Simulation summary

LiInSe2 (lithium indium selenide) (space group No. 166); HSEsol; calculated band gap: 1.53 eV; vs experiment: LiInSe2 (Pna21): band gap = 2.85 eV
CaZn2AlSn (space group F222); HSE; calculated band gap: 0.00 eV
K2PbSnGeSe4 (space group Cm); HSE; calculated band gap: 1.25 eV
IrPt3Ni3 intermetallic (space group No. 148), (0001) surface, 8.6 Å film; HSE; calculated band gap: 0.00 eV
Ba2CaS3 (barium calcium sulfide) (space group No. 71), (001) surface, 13.0 Å film; HSE; calculated band gap: 3.05 eV
LiSrAs (space group Pnma); HSE; calculated band gap: 1.72 eV
BaMgAuGa2 intermetallic (space group No. 44), (100) surface, 8.9 Å film; HISS+SOC; calculated band gap: 0.00 eV
Be2Pb2PAs3 (space group No. 5); HSE; calculated band gap: 0.53 eV
BeCdSn2As4 (beryllium cadmium tin arsenide) (space group No. 82), (100) surface, 5.8 Å film; HSE; calculated band gap: 0.95 eV
PtAg (space group R-3m), (10-11) surface, 9.6 Å film; GGA-PBEsol; calculated band gap: 0.00 eV
BaLaAu4 intermetallic (space group No. 191), (11-20) surface, 7.1 Å film; r²SCAN; calculated band gap: 0.00 eV
Ag2GeS2Te (space group Imm2), (010) surface, 11.9 Å film; HISS; calculated band gap: 1.49 eV
Sc4Pd2NiZn intermetallic (space group No. 166), (11-20) surface, 4.6 Å film; HSE; calculated band gap: 0.00 eV
CdZn2SeTe2 (space group No. 119), (100) surface, 4.3 Å film; PBEsol+D3; calculated band gap: 2.04 eV
Ta8Zn intermetallic, (110)-oriented film, about 14 Å thick, with Zr for the outermost Ta; HSE; calculated band gap: 0.00 eV
TlInF3 (space group C2/m), (010) surface, 6.5 Å film; HSE; calculated band gap: 2.74 eV
ZnCuW2S8 (zinc copper tungsten sulfide) (space group No. 5); BEEF-vdW; calculated band gap: 0.00 eV
SnZnSSe (space group No. 160), atomically thin sheet, 3 layers; rSCAN; calculated band gap: 1.09 eV
Na2LiRhH6 (space group Fm-3m), (110) surface, 7.6 Å film; r²SCAN; calculated band gap: 3.15 eV
Ca4MgCdP2As2 (space group No. 8); DD-r²SCANH; calculated band gap: 2.20 eV
In2CoNiSb2 (indium cobalt nickel antimonide), (11-20)-oriented film, about 9 Å thick ({110} on the underlying cubic axes), with Ag for the outermost Co; HSE; calculated band gap: 0.00 eV
K2RuCl4Br2 (space group No. 139), (101) surface, 11.4 Å film; HSE; calculated band gap: 1.56 eV
Na2Li2IrO4 (sodium lithium iridium oxide) (space group No. 12), (001) surface, 18.0 Å film; r²SCAN; calculated band gap: 0.00 eV
MgCd3HgTe5 (space group Cm), (010) surface, 4.6 Å film; HSE; calculated band gap: 2.69 eV